Computed values

Compound & Symmetry & Case & Functional & Remark & Result \\
\hline
Ag3 Ca1 Sr2 & P3̄m1 & - & HSE06 hybrid DFT & - & density of states within about 0.4 eV of the Fermi level 0.630 states/eV per atom \\
Bi2 O9 Si3 & P6₃/m & Ag dopant on a Bi site, 1/4 substitution & MS0 & doubtful: it includes the strain energy of another functional's geometry & substitution energy 4.92 eV \\